* NbS2, two-dimensional (2D) nanosheet, two layers, turned 180°, S over a hollow: LDA density of electronic states g(E) within roughly 0.2 eV on either side of the Fermi level 0.825 states/eV per atom, interlayer binding energy of the bilayer 0.426 J/m2
* In2Te3, two-dimensional (2D) nanosheet, two layers, parallel, Te over Te: LDA density of electronic states g(E) within roughly 0.2 eV on either side of the Fermi level 0.459 states/eV per atom